When orthorhombic sodium cuprate(III) [Cmc2₁, No. 36] is calculated with DFT (PBEsol), the ΔHf is -0.98 eV atom⁻¹. When Zr3TiO6Se2 [Pm] is calculated with DFT (r2SCAN), the ΔHf is -2.98 eV atom⁻¹. We ran rSCAN on GeZnSSe [Pmm2] (remark: doubtful: it includes the strain energy of another functional's geometry) and found that its ΔHf is -0.39 eV atom⁻¹. We ran DFT (PBEsol) on BIn3As4 [Amm2] and found that its ΔHf is 0.07 eV atom⁻¹. We ran DFT-LDA on trigonal Re₂S₂SeTe [P3m1, No. 156] and found that its ΔHf is -0.21 eV atom⁻¹. We ran PBE+U on monoclinic europium calcium zinc arsenide (EuCa₉Zn₅As₁₀) [Cm, No. 8] and found that its ΔHf is -0.98 eV atom⁻¹. When trigonal GaVCSi [P3m1, No. 156] is calculated with PET-OMat-S (machine-learned potential), the ΔHf is 0.51 eV atom⁻¹. When cubic magnesium zinc aluminum oxide (MgZnAl₄O₈) [F4̄3m, No. 216] is calculated with revPBE (remark: doubtful: it includes the strain energy of another functional's geometry), the ΔHf is -2.66 eV atom⁻¹. When monoclinic tungsten triselenide [P2₁/c, No. 14] is calculated with DFT (PBE), the ΔHf is -0.13 eV atom⁻¹. We ran PBE+U on alpha-gadolinium metaborate and found that its ΔHf is -3.16 eV atom⁻¹. We ran AM05 on tetragonal sodium silver scandium telluride (NaAgSc₂Te₄) [P4/mmm, No. 123] and found that its ΔHf is -0.82 eV atom⁻¹. We ran DFT (PBEsol) on rhombohedral Fe₆GeAs [R3̄m, No. 166] and found that its ΔHf is -0.13 eV atom⁻¹. We ran DFT-LDA on SnPbSi6 [R3m] and found that its ΔHf is 0.18 eV atom⁻¹. When tetragonal Al₃Ta₂N₃O₄ [I4̄m2, No. 119] is calculated with DFT (r2SCAN), the ΔHf is -1.52 eV atom⁻¹. When monoclinic iron phosphorus trisulfide [C2/m, No. 12] is calculated with rev-vdW-DF2 (remark: not the ground state), the ΔHf is -0.32 eV atom⁻¹. We ran DFT (PBEsol) on orthorhombic titanium niobium vanadium sulfide (Ti₂NbVS₈) [Pmmm, No. 47] and found that its ΔHf is -1.06 eV atom⁻¹.